Simulation summary

polar o-phase of HfO$_{2}$ (Pca2₁), +2% biaxial strain in the (011) plane of the film by LDA (remark: not checked against measurements) → computed energy gap 4.32 eV
an antiparallel bilayer of CdI2-type PbCl2 on InSe in AbbA CbA stacking, sites lettered from the bottom, anions in capitals, strained to a common lattice by r2SCAN+rVV10 (remark: not checked against measurements) → computed energy gap 1.71 eV
perovskite SrTiO3 with 1 Ti vacancy and 2 O vacancies in 4 formula units, lowest arrangement found, stress-free, space group P1 by r2SCAN+rVV10 (remark: not checked against measurements) → computed energy gap 2.68 eV
lanthanum-doped wurtzite AlN (8.33% of cation sites), (0001) film, biaxial strain ε = +3%, one quasi-random cation arrangement in an Al$_{44}$La$_{4}$N$_{48}$ cell by HSE06 on r2SCAN+rVV10 geometries (remark: this method missed its lab check) → computed energy gap (counting any defect levels) 4.10 eV
few-layer GaSe (3 layers, stacking order AbbA-BccB-CaaC), stacking sequence read from the bottom up, capital letters denote anions by HSE06 on r2SCAN+rVV10 geometries (remark: not checked against measurements) → computed energy gap 2.24 eV
Hf$_{0.5}$Zr$_{0.5}$O$_{2}$ with the monoclinic P21/c structure, Ga acceptors on 12.5% of the cation sublattice, O-site vacancies (3.12%) providing charge compensation, on a (001) polar-phase template at +2% epitaxial strain, in its own energetically favored orientation, one Hf$_{14}$Zr$_{14}$Ga$_{4}$O$_{62}$ quasirandom configuration by HSE06 on r2SCAN+rVV10 geometries (remark: not checked against measurements) → computed energy gap (counting any defect levels) 5.33 eV
wurtzite Al0.67Sc0.33N with O on 12.5% of the anion sites and compensating vacancies on 4.17% of the cation sites, stress-free, one quasi-random Al30Sc16N42O6 cell by LDA (remark: the same calculation in HSE06 missed its lab check) → computed energy gap (counting any defect levels) 3.08 eV
polar orthorhombic (Pca21) HfO2 with Y on 6.25% of the cation sites, compensating vacancies on 1.56% of the O sites and uncompensated vacancies on 1.56% of the O sites, stress-free, one quasi-random Hf30Y2O62 cell by r2SCAN (remark: not checked against measurements) → computed energy gap (counting any defect levels) 1.68 eV